{"compound": "La2RhCu3As4", "space_group": "P-4m2", "method": "r2SCAN", "states at the Fermi level per eV per atom of its element (La 5d)": 0.49, "states at the Fermi level per eV per atom of its element (La 4f)": 0.14, "states at the Fermi level per eV per atom of its element (Rh 4d)": 1.05, "states at the Fermi level per eV per atom of its element (Cu 3d)": 0.16, "states at the Fermi level per eV per atom of its element (As 4s)": 0.036, "states at the Fermi level per eV per atom of its element (As 4p)": 0.43}
{"compound": "silver cobalt selenide AgCoSe2", "space_group": "P21/m, #11", "method": "r2SCAN", "states at the Fermi level per eV per atom of its element (Ag 4d)": 0.004, "states at the Fermi level per eV per atom of its element (Co 3d)": 0.034, "states at the Fermi level per eV per atom of its element (Se 4p)": 0.047}
{"compound": "IrPtGa2 intermetallic", "space_group": "P4/mmm, #123", "method": "r2SCAN", "states at the Fermi level per eV per atom of its element (Ir 5d)": 0.33, "states at the Fermi level per eV per atom of its element (Pt 5d)": 0.14, "states at the Fermi level per eV per atom of its element (Ga 4s)": 0.093, "states at the Fermi level per eV per atom of its element (Ga 4p)": 0.12}
{"compound": "Zr3TiC2Se2", "space_group": "P3m1, #156", "method": "r2SCAN", "states at the Fermi level per eV per atom of its element (Zr 4d)": 0.28, "states at the Fermi level per eV per atom of its element (Ti 3d)": 0.59, "states at the Fermi level per eV per atom of its element (C 2p)": 0.026, "states at the Fermi level per eV per atom of its element (Se 4p)": 0.024}
{"compound": "Co13Ga9", "space_group": "C2/m", "method": "r2SCAN", "states at the Fermi level per eV per atom of its element (Co 3d)": 0.77, "states at the Fermi level per eV per atom of its element (Ga 4s)": 0.034, "states at the Fermi level per eV per atom of its element (Ga 4p)": 0.21}
{"compound": "TaNb14Rh intermetallic", "space_group": "Cmmm, #65", "method": "r2SCAN", "states at the Fermi level per eV per atom of its element (Ta 5d)": 1.14, "states at the Fermi level per eV per atom of its element (Nb 4d)": 1.02, "states at the Fermi level per eV per atom of its element (Rh 4d)": 0.41}
{"compound": "Y2Cu2Ag intermetallic", "space_group": "P4/mbm, #127", "method": "r2SCAN", "states at the Fermi level per eV per atom of its element (Y 4d)": 1.36, "states at the Fermi level per eV per atom of its element (Cu 3d)": 0.080, "states at the Fermi level per eV per atom of its element (Ag 4d)": 0.042}
{"compound": "zirconium chromium boride ZrCrB2", "space_group": "Amm2, #38", "method": "r2SCAN", "states at the Fermi level per eV per atom of its element (Zr 4d)": 0.067, "states at the Fermi level per eV per atom of its element (Cr 3d)": 0.25, "states at the Fermi level per eV per atom of its element (B 2p)": 0.007}